G0W0 from r²SCAN, with spin-orbit coupling where it matters, at 300 K run on trigonal YCuTeS (space group #156), start: r²SCAN, carriers: both finished: G0W0 electron density-of-states effective mass = 5.08 mₑ, valence-band density of states mass from G₀W₀ = 0.36 mₑ